With MACE-MPA-0+D3(BJ) (machine-learned potential), we obtain for a neutral I-on-Bi antisite (3-fold site) in beta-BiI (C2/m) (24-atom cell, Bi-rich) a formation energy of 0.88 eV.
With RPBE, we obtain for a neutral Si-on-Ni antisite in RuNiSi4 (P4/mmm) (24-atom cell, from the pure elements) (remark: doubtful: it includes the strain energy of another functional's geometry) a formation energy of 1.88 eV.
Calculations on a neutral Nb-on-Al antisite in NbRu2Al (Fm-3m) (32-atom cell, from the pure elements) with GGA-PBE yield a formation energy of 1.88 eV.
Calculations on neutral V_In in InGa₂P₂As (No. 8) (relative to the pure elements, supercell of 36 atoms) with DFT-LDA (remark: doubtful: it includes the strain energy of another functional's geometry) yield a formation energy of 4.14 eV.
Calculations on neutral V_Al (site 3 of 4) in K-La-Al compound KLaAl₈ (No. 12) (relative to the pure elements, supercell of 30 atoms) with GGA-PBE yield a formation energy of 0.84 eV.
Calculations on neutral V_Ta in TaSiC₂ (No. 186) (relative to the pure elements, supercell of 32 atoms) with DFT-LDA (remark: doubtful: it includes the strain energy of another functional's geometry) yield a formation energy of 4.19 eV.
With PBEsol+D3, we obtain for neutral V_Zn (site 1 of 2) in magnesium cadmium zinc oxide MgCdZn₄O₆ (No. 146) (relative to the pure elements, supercell of 24 atoms) (remark: doubtful: it includes the strain energy of another functional's geometry) a formation energy of 6.34 eV.
Calculations on neutral V_Ir in Li-Ir-Ga compound LiIrGa₂ (No. 139) (biaxially strained by +1.5% in the (001) plane, supercell of 32 atoms, pure-element chemical potentials) with SCAN (remark: doubtful: it includes the strain energy of another functional's geometry) yield a formation energy of 2.45 eV.
With GGA-PBEsol, we obtain for neutral V_Al in ordered In₀.₅Al₀.₅P₀.₅As₀.₅ (No. 160) (-1.5% biaxial strain in the (0001) plane of the ordered structure, 28-atom supercell, referenced to the pure elements) a formation energy of 2.46 eV.
Calculations on a neutral Br-on-I antisite in CsCaI2Br (Pmmm) (30-atom cell, from the pure elements) with PET-OMAD-S (machine-learned potential) yield a formation energy of -0.52 eV.
Calculations on neutral Ga_P in zinc-blende GaP (supercell size: 32 atoms, chemical potential limit: P-rich) with GGA-PBEsol yield a formation energy of 3.49 eV.
With GGA-PBE, we obtain for neutral V_Ga in a sheet of gallium telluride GaTe (supercell size: 36 atoms, chemical potential limit: Te-rich) a formation energy of 1.45 eV.
With PET-OMat-S (machine-learned potential), we obtain for neutral V_Ge in CdGeNAs (No. 156) (relative to the pure elements, supercell of 36 atoms) a formation energy of 3.76 eV.
Calculations on neutral Te_Se (6-fold site) in Sb₂SeTe₂ (No. 1) (relative to the pure elements, supercell of 30 atoms) with PBE+D3 (remark: doubtful: it includes the strain energy of another functional's geometry) yield a formation energy of 0.37 eV.
With DFT-LDA, we obtain for neutral V_Ti (6-fold site) in ordered Ba₀.₅Sr₀.₅TiO₃ (No. 99) (relative to the pure elements, supercell of 40 atoms) (remark: doubtful: it includes the strain energy of another functional's geometry) a formation energy of 15.15 eV.
Calculations on neutral Ti_Zr in ordered PbZr₀.₅Ti₀.₅O₃ (No. 44) (relative to the pure elements, supercell of 40 atoms) with MACE-MPA-0 (machine-learned potential) yield a formation energy of 0.60 eV.